Computed values

Ba₅Bi₂OS [P4/mmm, no. 123] / HSE06 / bulk modulus B_0 36 GPa